Simulation summary

According to r2SCAN-D4//ωB97X-D3(BJ), the gas-phase dissociative ionization e⁻ + Mg(NH2)(OtBu) → Mg(OtBu) + NH2⁺ + 2 e⁻ (remark: not checked against measurements) has a thermochemical threshold Eth(0 K) of 14.38 eV.
According to PBE0-D3(BJ)//ωB97X-D3(BJ), the gas-phase reaction e + BeBr → Br⁺ + Be + 2e (remark: not checked against measurements) has a thermochemical threshold Eth(0 K) of 15.18 eV.